{"formula": "SrPtGe", "sg": "Pnma", "xc": "DFT-PBE", "net moment [μB/atom]": 0.00}